Relaxed structures from a DFT study of As on Al's site at the Al core of the 30° Shockley partial in AlAs (F-43m)

They can include metastable forms and reference structures, such as a clean host or a free molecule. Learned potentials proposed many of the starting structures, and made any amorphous part.

The defect in the dipole's cell (Al287As289), relaxed in r2SCAN:
576
Lattice="21.4726 -19.6914 0.9582 20.3661 19.6914 -0.876 0 0 16.0645" pbc="T T T"
As 12.513 9.422 -0.375
Al 14.851 10.232 -0.252
Al 28.768 10.236 -0.314
As 17.216 6.143 -0.202
As 24.187 6.13 -0.168
Al 26.503 6.94 -0.218
Al 19.541 6.953 -0.168
As 19.513 9.41 -0.183
As 26.466 9.398 -0.229
Al 21.834 10.223 -0.177
As 14.878 12.694 -0.228
Al 17.211 13.51 -0.152
Al 24.149 13.498 -0.175
As 21.933 2.854 -0.091
Al 17.282 3.689 -0.136
Al 24.243 3.672 -0.115
As 21.835 12.682 -0.144
As 17.278 15.969 -0.065
As 24.171 15.957 -0.1
Al 15.236 0.418 0.039
Al 22.062 0.399 0.031
Al 19.611 16.806 -0.043
As 12.992 -0.46 0.126
Al 26.909 -2.859 0.227
Al 13.014 -2.923 0.28
As 29.343 -6.95 0.384
As 31.694 -3.593 0.373
Al 10.743 -6.309 0.464
Al 31.671 -6.078 0.476
As 10.778 -3.897 0.47
As 8.4 -7.013 0.593
Al 6.102 -2.9 0.711
Al 34.058 -2.83 0.821
As 6.152 -0.427 0.85
Al 3.913 0.445 0.956
As 41.287 -0.423 1.061
Al 38.987 0.411 1.122
As 34.228 -0.391 1.214
As 4.239 2.889 1.204
Al 6.598 3.69 1.271
Al 34.631 3.755 1.422
As 6.656 6.15 1.372
As 32.381 2.957 1.487
As 34.608 6.203 1.497
Al 9.001 6.939 1.555
Al 11.347 10.27 1.611
As 11.439 2.821 1.665
As 13.706 6.142 1.71
Al 29.957 7.009 1.654
As 29.939 9.455 1.676
As 9.597 -0.614 1.757
Al 13.761 3.683 1.785
As 20.705 6.133 1.847
As 27.67 6.133 1.787
Al 23.024 6.946 1.839
Al 16.038 6.956 1.793
As 16.022 9.416 1.769
As 22.992 9.404 1.826
Al 18.351 10.229 1.823
Al 25.307 10.215 1.786
As 25.299 12.673 1.816
As 30.075 -0.417 1.933
As 18.451 2.862 1.894
As 25.399 2.855 1.896
Al 20.769 3.676 1.907
Al 27.703 3.668 1.853
As 18.366 12.69 1.858
Al 20.688 13.509 1.874
Al 23.061 16.804 1.936
As 23.248 -0.424 2.041
Al 25.555 0.399 2.01
As 20.742 15.97 1.959
As 16.301 -0.414 2.102
Al 11.785 0.406 2.055
Al 18.604 0.409 2.056
As 18.772 -16.816 2.195
Al 21.084 -15.986 2.163
As 21.15 -13.525 2.241
Al 21.14 -6.148 2.25
As 21.076 -3.691 2.181
Al 16.436 -2.87 2.21
Al 23.393 -2.878 2.185
Al 16.546 -12.682 2.296
Al 23.471 -12.706 2.252
As 16.54 -10.228 2.326
As 23.494 -10.245 2.281
Al 18.852 -9.417 2.282
Al 25.821 -9.43 2.325
As 18.824 -6.961 2.267
As 25.813 -6.97 2.297
Al 14.181 -6.165 2.349
As 14.138 -3.705 2.308
As 28.098 -3.688 2.275
Al 30.421 -2.824 2.309
Al 32.228 0.657 2.279
Al 28.142 -6.146 2.367
Al 9.564 -3.016 2.396
As 30.497 -10.274 2.469
Al 11.898 -9.452 2.461
As 11.88 -7.003 2.495
As 32.841 -6.943 2.515
Al 7.239 -6.207 2.613
Al 35.186 -6.16 2.73
As 7.254 -3.755 2.668
Al 7.503 0.416 2.736
As 35.244 -3.7 2.816
Al 37.597 -2.886 2.908
As 2.846 -0.423 2.973
Al 0.555 0.42 3.03
As 37.827 -0.431 3.108
Al 35.526 0.371 3.203
As 7.82 2.827 3.264
As 35.684 2.856 3.422
Al 33.483 7.015 3.531
Al 10.188 3.595 3.606
As 31.093 3.834 3.602
As 10.182 6.078 3.592
As 12.513 9.419 3.642
As 31.139 6.379 3.687
Al 12.511 6.944 3.696
Al 28.777 10.243 3.701
As 14.939 2.858 3.833
As 17.21 6.134 3.815
As 24.189 6.133 3.846
Al 19.537 6.949 3.849
Al 26.5 6.955 3.792
As 19.515 9.408 3.832
As 26.47 9.412 3.784
Al 14.849 10.235 3.766
Al 21.837 10.225 3.838
As 14.87 12.699 3.793
Al 24.164 13.508 3.84
As 28.688 2.78 3.903
As 21.937 2.857 3.925
Al 17.272 3.676 3.885
Al 24.245 3.674 3.904
As 21.847 12.687 3.871
Al 17.203 13.512 3.867
As 24.219 15.974 3.914
Al 28.95 0.342 3.985
Al 22.088 0.402 4.039
As 17.26 15.972 3.96
Al 19.591 16.804 3.978
As 26.654 -0.457 4.055
As 19.79 -0.418 4.056
Al 15.08 0.41 4.078
As 22.228 -16.81 4.167
Al 17.618 -15.994 4.219
Al 24.557 -15.981 4.178
As 17.607 -3.692 4.214
As 24.559 -3.713 4.216
Al 19.913 -2.873 4.181
As 12.744 -0.428 4.192
As 17.676 -13.528 4.293
As 24.631 -13.521 4.264
Al 19.99 -12.706 4.258
Al 26.963 -12.705 4.329
As 20.003 -10.245 4.288
As 26.998 -10.24 4.347
Al 15.389 -9.414 4.346
Al 22.322 -9.43 4.286
As 15.359 -6.964 4.341
As 22.301 -6.973 4.267
Al 24.625 -6.165 4.292
Al 17.667 -6.146 4.277
Al 12.955 -2.883 4.301
Al 26.881 -2.894 4.252
As 13.086 -10.238 4.435
As 29.346 -6.945 4.4
As 31.706 -3.585 4.383
Al 29.333 -9.421 4.453
Al 10.688 -6.15 4.488
Al 31.676 -6.074 4.489
As 10.644 -3.659 4.501
As 8.393 -6.995 4.608
Al 6.175 -2.898 4.722
Al 34.085 -2.846 4.826
As 6.439 -0.432 4.815
Al 4.098 0.414 4.942
Al 32.273 0.656 4.863
As 41.218 -0.423 5.091
As 34.422 -0.434 5.249
Al 38.922 0.414 5.16
As 4.27 2.871 5.211
Al 6.616 3.679 5.27
Al 34.575 3.773 5.433
As 6.665 6.143 5.377
As 34.607 6.213 5.529
Al 9.005 6.939 5.564
Al 11.347 10.271 5.625
As 11.395 2.791 5.706
As 32.286 2.994 5.657
As 13.694 6.123 5.73
Al 29.933 7.023 5.714
As 29.928 9.466 5.703
Al 13.738 3.657 5.811
As 27.647 6.142 5.797
Al 16.03 6.946 5.808
As 16.019 9.408 5.782
As 22.99 9.401 5.842
Al 18.349 10.225 5.837
Al 25.305 10.212 5.803
As 25.294 12.668 5.837
As 18.456 2.861 5.908
As 25.349 2.853 5.943
Al 20.772 3.675 5.925
Al 27.636 3.681 5.876
As 20.706 6.132 5.863
Al 23.024 6.944 5.854
As 18.368 12.685 5.869
Al 20.691 13.508 5.886
Al 23.066 16.809 5.936
As 30.275 -0.361 5.966
Al 18.618 0.408 6.04
Al 25.513 0.396 6.044
As 20.748 15.97 5.963
As 16.321 -0.421 6.055
As 23.218 -0.431 6.073
As 18.753 -16.816 6.217
Al 21.07 -15.984 6.182
As 21.07 -3.696 6.205
Al 16.436 -2.877 6.21
Al 23.386 -2.883 6.206
As 21.144 -13.523 6.26
Al 16.548 -12.682 6.318
Al 23.465 -12.698 6.27
As 16.537 -10.228 6.35
As 23.494 -10.239 6.298
Al 18.85 -9.419 6.303
Al 25.823 -9.423 6.344
As 18.82 -6.963 6.29
As 25.82 -6.961 6.314
Al 14.183 -6.171 6.349
Al 21.136 -6.152 6.271
As 14.138 -3.714 6.285
As 28.122 -3.669 6.288
Al 30.452 -2.794 6.323
Al 11.655 0.391 6.274
Al 11.892 -9.461 6.443
As 11.881 -7.012 6.441
Al 28.152 -6.133 6.385
As 30.498 -10.275 6.483
As 32.837 -6.941 6.531
Al 7.234 -6.218 6.641
Al 9.536 -3.012 6.633
As 7.231 -3.771 6.722
Al 35.18 -6.154 6.754
As 35.227 -3.692 6.854
Al 37.58 -2.876 6.935
As 2.874 -0.415 6.917
Al 0.576 0.42 6.998
Al 7.369 0.441 6.958
As 37.769 -0.417 7.167
As 9.54 -0.606 7.256
Al 35.467 0.437 7.294
As 7.783 2.861 7.301
As 35.651 2.899 7.441
Al 10.166 3.613 7.636
As 10.175 6.091 7.61
Al 33.428 7.007 7.552
Al 31.089 3.774 7.656
As 31.111 6.219 7.677
Al 12.508 6.948 7.712
As 12.514 9.423 7.657
Al 28.762 10.244 7.725
As 14.962 2.861 7.846
As 17.216 6.142 7.831
Al 26.489 6.948 7.813
As 19.514 9.409 7.849
As 26.46 9.404 7.805
Al 14.851 10.233 7.779
As 14.878 12.696 7.803
Al 29.02 0.435 7.92
As 28.834 2.885 7.851
Al 17.282 3.688 7.898
Al 24.217 3.674 7.943
As 24.177 6.131 7.868
Al 19.541 6.952 7.865
Al 21.834 10.223 7.855
As 21.835 12.682 7.888
Al 17.211 13.511 7.879
Al 24.149 13.497 7.857
As 24.172 15.957 7.932
As 26.72 -0.413 8.038
As 21.915 2.852 7.956
As 17.277 15.971 7.965
Al 19.61 16.806 7.989
As 19.75 -0.419 8.083
Al 15.236 0.418 8.072
Al 22.058 0.396 8.067
As 22.234 -16.811 8.173
Al 17.604 -15.987 8.239
Al 24.564 -15.983 8.181
As 17.585 -3.691 8.233
As 24.581 -3.692 8.23
Al 19.896 -2.874 8.199
As 12.992 -0.46 8.159
As 17.677 -13.524 8.315
As 24.633 -13.524 8.271
Al 19.99 -12.703 8.278
Al 26.968 -12.716 8.339
As 20.007 -10.243 8.306
Al 22.327 -9.425 8.304
As 22.311 -6.966 8.283
Al 17.649 -6.149 8.296
Al 24.635 -6.15 8.307
Al 13.014 -2.924 8.313
Al 26.906 -2.863 8.259
As 26.998 -10.249 8.361
Al 15.365 -9.424 8.365
As 15.336 -6.967 8.36
As 29.343 -6.951 8.418
As 31.692 -3.597 8.405
As 13.048 -10.23 8.454
Al 29.332 -9.427 8.468
Al 10.743 -6.309 8.496
Al 31.671 -6.081 8.508
As 10.778 -3.897 8.502
As 8.399 -7.008 8.629
Al 6.103 -2.901 8.743
Al 34.048 -2.818 8.856
As 6.152 -0.427 8.881
Al 3.914 0.445 8.988
As 41.283 -0.422 9.093
As 34.215 -0.374 9.249
Al 38.982 0.411 9.154
As 4.243 2.888 9.234
Al 6.6 3.689 9.303
As 6.657 6.15 9.404
Al 34.54 3.748 9.485
As 34.586 6.197 9.538
As 32.232 3.012 9.634
Al 9.002 6.939 9.587
Al 11.348 10.27 9.643
As 11.439 2.821 9.697
As 13.706 6.142 9.742
Al 29.949 7.011 9.698
As 29.935 9.457 9.71
As 9.597 -0.615 9.789
Al 13.76 3.683 9.818
As 27.658 6.144 9.812
Al 16.038 6.957 9.825
As 16.022 9.416 9.8
Al 25.305 10.218 9.822
As 25.298 12.675 9.85
As 18.444 2.861 9.932
As 25.409 2.858 9.94
Al 27.713 3.682 9.883
As 20.703 6.134 9.883
Al 23.02 6.949 9.875
As 22.99 9.406 9.861
Al 18.351 10.23 9.855
As 18.366 12.69 9.888
Al 20.689 13.509 9.906
As 30.076 -0.43 9.954
Al 25.557 0.402 10.044
Al 20.76 3.677 9.951
As 20.743 15.969 9.989
Al 23.061 16.803 9.967
As 16.3 -0.415 10.136
As 23.251 -0.422 10.075
Al 11.785 0.406 10.087
Al 18.602 0.408 10.09
As 18.76 -16.816 10.224
Al 21.076 -15.986 10.193
As 21.077 -3.692 10.214
Al 16.435 -2.872 10.243
Al 23.395 -2.876 10.218
As 21.148 -13.526 10.275
Al 16.529 -12.69 10.333
Al 23.47 -12.706 10.285
As 23.493 -10.246 10.314
Al 18.845 -9.421 10.315
As 18.822 -6.964 10.3
As 25.812 -6.969 10.33
Al 21.138 -6.149 10.283
As 14.137 -3.707 10.341
As 28.097 -3.689 10.307
Al 30.42 -2.831 10.341
Al 32.212 0.664 10.325
As 16.531 -10.235 10.36
Al 25.82 -9.43 10.358
Al 14.179 -6.167 10.382
Al 28.14 -6.146 10.401
Al 9.564 -3.015 10.429
As 30.498 -10.275 10.502
Al 11.893 -9.452 10.495
As 11.879 -7.004 10.528
As 32.841 -6.943 10.547
Al 7.238 -6.204 10.649
As 7.253 -3.753 10.702
Al 35.185 -6.157 10.76
As 35.242 -3.696 10.845
Al 7.503 0.416 10.767
Al 37.597 -2.885 10.939
As 2.847 -0.424 11.004
As 37.823 -0.43 11.14
Al 0.556 0.419 11.06
Al 35.52 0.375 11.238
As 7.82 2.826 11.297
As 35.667 2.858 11.452
Al 10.188 3.594 11.638
As 10.182 6.078 11.624
Al 33.433 6.995 11.567
Al 31.142 3.822 11.679
As 31.103 6.256 11.694
Al 12.511 6.944 11.728
As 12.513 9.42 11.675
Al 28.778 10.244 11.735
As 17.209 6.135 11.848
Al 26.502 6.956 11.826
As 26.47 9.414 11.818
Al 14.849 10.235 11.796
As 14.871 12.7 11.821
As 14.935 2.858 11.867
As 28.886 2.86 11.872
Al 17.266 3.677 11.92
Al 24.254 3.677 11.941
As 24.19 6.135 11.88
Al 19.536 6.951 11.883
As 19.514 9.41 11.865
Al 21.835 10.227 11.872
As 21.846 12.689 11.904
Al 17.204 13.511 11.898
Al 24.164 13.508 11.874
As 24.219 15.974 11.947
Al 28.992 0.382 12.002
As 21.944 2.858 11.961
As 17.262 15.971 11.99
Al 19.593 16.803 12.009
As 19.791 -0.419 12.089
As 26.687 -0.421 12.085
Al 15.079 0.41 12.111
Al 22.09 0.404 12.072
As 22.233 -16.811 12.19
Al 17.604 -15.994 12.247
Al 24.56 -15.98 12.206
As 17.606 -3.696 12.246
As 24.574 -3.696 12.248
Al 19.912 -2.874 12.214
As 12.743 -0.428 12.224
As 17.672 -13.529 12.325
As 24.632 -13.521 12.295
Al 19.987 -12.705 12.29
As 20.003 -10.243 12.32
Al 22.323 -9.426 12.318
As 22.306 -6.966 12.299
Al 17.662 -6.152 12.31
Al 24.631 -6.153 12.324
Al 12.955 -2.883 12.333
Al 26.897 -2.868 12.283
Al 26.964 -12.705 12.361
As 26.999 -10.24 12.378
Al 15.376 -9.429 12.381
As 15.354 -6.975 12.373
As 29.347 -6.944 12.433
As 31.708 -3.585 12.416
As 13.07 -10.254 12.47
Al 29.333 -9.42 12.485
Al 10.688 -6.149 12.521
Al 31.677 -6.074 12.521
As 10.643 -3.658 12.533
As 8.393 -6.994 12.642
Al 6.174 -2.897 12.755
As 6.439 -0.431 12.848
Al 34.088 -2.848 12.858
Al 32.287 0.666 12.914
Al 4.098 0.414 12.974
As 41.221 -0.425 13.122
Al 38.926 0.412 13.189
As 4.27 2.872 13.242
As 34.428 -0.44 13.284
Al 6.616 3.679 13.302
As 6.666 6.143 13.408
Al 34.578 3.754 13.489
As 32.287 3.004 13.65
As 34.599 6.203 13.555
Al 9.006 6.939 13.596
As 11.393 2.791 13.739
Al 29.953 7.012 13.724
As 29.937 9.457 13.73
Al 11.347 10.272 13.658
Al 13.735 3.658 13.845
As 13.693 6.123 13.763
As 27.661 6.145 13.826
Al 16.029 6.947 13.841
As 16.018 9.409 13.814
Al 25.306 10.211 13.838
As 18.455 2.862 13.94
Al 27.721 3.684 13.873
As 20.708 6.134 13.896
Al 23.026 6.946 13.888
As 22.991 9.403 13.875
Al 18.348 10.226 13.87
As 18.367 12.686 13.901
As 25.294 12.667 13.871
Al 20.69 13.509 13.918
As 30.282 -0.357 13.999
As 25.415 2.86 13.952
Al 20.772 3.677 13.955
As 20.748 15.969 13.996
Al 23.066 16.809 13.969
As 16.322 -0.421 14.087
As 23.229 -0.423 14.103
Al 18.618 0.409 14.071
Al 25.528 0.402 14.074
As 18.77 -16.817 14.229
Al 21.082 -15.983 14.204
As 21.075 -3.692 14.237
Al 16.436 -2.877 14.241
Al 23.392 -2.876 14.238
As 21.147 -13.522 14.288
Al 16.539 -12.686 14.349
Al 23.467 -12.696 14.3
As 23.496 -10.236 14.328
Al 18.848 -9.419 14.334
As 18.821 -6.962 14.321
As 25.822 -6.958 14.346
Al 21.138 -6.148 14.302
As 14.139 -3.714 14.317
As 28.125 -3.664 14.32
Al 11.654 0.391 14.307
As 16.535 -10.231 14.382
Al 25.824 -9.42 14.375
Al 14.184 -6.171 14.381
Al 28.153 -6.129 14.416
Al 30.454 -2.789 14.354
As 30.499 -10.275 14.515
Al 11.894 -9.457 14.478
As 11.882 -7.01 14.474
As 32.838 -6.941 14.564
Al 7.234 -6.217 14.674
Al 9.535 -3.011 14.666
Al 35.182 -6.158 14.785
As 7.23 -3.771 14.755
As 35.233 -3.699 14.883
As 2.876 -0.415 14.949
Al 37.584 -2.88 14.967
Al 0.577 0.42 15.029
Al 7.368 0.442 14.991
As 37.779 -0.422 15.198
As 9.539 -0.605 15.289
Al 35.48 0.434 15.325
As 7.78 2.862 15.335
As 35.72 2.891 15.457
As 10.174 6.091 15.642
Al 33.435 7.005 15.58
Al 10.164 3.613 15.669
Al 31.141 3.754 15.667
As 31.121 6.206 15.705
Al 12.507 6.948 15.744
As 14.962 2.861 15.878
As 28.868 2.89 15.892
Al 29.029 0.439 15.953
As 19.753 -0.416 16.113
As 26.727 -0.409 16.072
As 22.235 -16.811 16.202
Al 24.565 -15.983 16.212
Al 19.898 -2.871 16.23
Al 17.649 -15.985 16.256
As 17.686 -13.522 16.34
As 24.634 -13.523 16.302
Al 19.996 -12.699 16.306
As 20.011 -10.239 16.336
Al 22.33 -9.422 16.335
As 22.314 -6.963 16.315
Al 17.651 -6.147 16.327
Al 24.637 -6.147 16.339
As 17.587 -3.689 16.264
As 24.584 -3.689 16.262
Al 26.968 -12.716 16.37
As 26.999 -10.248 16.392
Al 15.367 -9.423 16.397
As 15.338 -6.966 16.392
As 13.052 -10.231 16.486
Al 29.332 -9.426 16.499
